DFT results

[r²SCAN+rVV10] antipolar orthorhombic (Pbca) Hf0.5Zr0.5O2 with Ti on 6.25% of the cation sites, clamped to the polar phase's (111) plane at -3% biaxial strain, in its own lowest orientation, one quasi-random Hf15Zr15Ti2O64 cell (remark: not checked against measurements): relative energy (polar Pca2_1 film = 0) = -27.8 meV per formula unit
[LDA] Y-doped antipolar orthorhombic Pbca Hf0.5Zr0.5O2 with 6.25% Y on the cation sites and 1.56% charge-compensating O vacancies on the O sites, clamped to the polar phase's (111) plane at +1% biaxial strain, in its own lowest orientation, one quasi-random Hf15Zr15Y2O63 cell (remark: not checked against measurements): relative energy (polar Pca2_1 film = 0) = -11.1 meV per formula unit
[PBEsol] tetragonal (P42/nmc) ZrO2 with Sc on 6.25% of the cation sites and compensating vacancies on 1.56% of the O sites, clamped to the polar phase's (111) plane at +2% biaxial strain, in its own lowest orientation, one quasi-random Zr30Sc2O63 cell (remark: the same calculation in r2SCAN+rVV10 missed its lab check; the tetragonal cell is distorted, and is tetragonal only on average): relative energy (polar Pca2_1 film = 0) = 1.4 meV per formula unit
[PBEsol] polar Pca2₁ orthorhombic HfO2, clamped to the polar phase's (101) plane at -3% biaxial strain, in its own lowest orientation (remark: not checked against measurements): relative energy (polar Pca2_1 film = 0) = 0.0 meV per formula unit